Simulation summary

wurtzite-type AlN with beryllium substituted on 4.17% and titanium on 4.17% of the cation sites, zero pressure, one Al$_{44}$Be$_{2}$Ti$_{2}$N$_{48}$ SQS by DFT-r2SCAN (remark: the same calculation in r2SCAN+rVV10 missed its lab check) => k$_{t}$^2 6.6 %
Sc-doped wurtzite ZnO with Sc on 8.33% of cation sites and charge-compensating vacancies on 4.17% of cation sites, zero pressure, one Zn$_{42}$Sc$_{4}$O$_{48}$ SQS by DFT-PBEsol (remark: not checked against measurements; functionals disagree widely) => k$_{t}$^2 32.9 %
wurtzite-type GaN with beryllium substituted on 12.5% and germanium on 12.5% of the cation sites, zero pressure, one Ga$_{36}$Be$_{6}$Ge$_{6}$N$_{48}$ SQS by r2SCAN+rVV10 (remark: not checked against measurements) => k$_{t}$^2 1.0 %
Zr-doped wurtzite ZnO with Zr on 4.17% of cation sites and charge-compensating vacancies on 4.17% of cation sites, zero pressure, one Zn$_{44}$Zr$_{2}$O$_{48}$ SQS by DFT (LDA) (remark: not checked against measurements) => k$_{t}$^2 7.4 %